crystal & symmetry & theory & average volume per atom [A^3/atom] \\
\hline
Co$_4$Fe$_3$Nb & Im$\bar{3}$m, No. 229 & DFT-r2SCAN & 12 \\